Q: What does DFT-PBEsol give for orthorhombic La2YBiO4Te2 (space group Amm2)?
A: The formation energy is -2.52 eV/atom.

Q: What does PET-MAD-S 1.6 (machine-learned potential) give for tetragonal CsMg4N2As (space group P4/mmm)?
A: The formation energy is -0.58 eV/atom.

Task: estimate the DFT-PBEsol result for tetragonal ScAuHg intermetallic (space group P4/mmm).
Answer: formation energy -0.61 eV/atom

Task: estimate the WC result for cubic TiPdNiGa intermetallic (space group F-43m) (remark: doubtful: it includes the strain energy of another functional's geometry).
Answer: formation energy -0.59 eV/atom

Task: estimate the DFT-r2SCAN result for kesterite Cu2CdSnSe4.
Answer: formation energy -0.45 eV/atom

Task: estimate the DFT-HSE06 result for trigonal Ta4V5 intermetallic (space group P-3m1) (remark: doubtful: it relaxed to a cell whose proportions differ from the given one's by over 8%).
Answer: formation energy 0.02 eV/atom

Task: estimate the TPSS result for cubic cesium mercury bromide (CsHgBr3) (space group Pm-3m) (remark: doubtful: it includes the strain energy of another functional's geometry).
Answer: formation energy -1.07 eV/atom

Task: estimate the DFT-PBEsol result for rhombohedral titanium tantalum vanadium carbide (TiTa2VC4) (space group R3m).
Answer: formation energy -0.69 eV/atom